First-principles data

crystal	symmetry	functional	Nb3Mo–Nb3W mixing energy (P4/mmm endmembers as reference) [meV atom⁻¹]
Nb6MoW	Cmmm	SevenNet-l3i5 (machine-learned potential)	2.892